First-principles data

BiMn2O6 in P-31m, #162 | r2SCAN | DOS at the Fermi level 0.096 per eV per atom